Computed values

## orthorhombic In2AlP2Sb (Imm2, #44), uniaxial [001] strain of -1%
r2SCAN results
m_e*: 0.10 m_0

## triclinic K2Li8TaNbO10 (P1, #1), under biaxial strain of +1.6% in the (010) plane, other dimensions fixed
r2SCAN results
remark: doubtful
m_e*: 5.07 m_0

## triclinic Zn4SiGe3N8 (P1, #1), uniaxial [010] strain of +1.2%
PBE results
m_e*: 0.21 m_0

## rhombohedral Sc7InN8 (R-3m, #166)
PBE results
remark: doubtful: the gap is so narrow that the bands may be inverted
m_e*: 0.32 m_0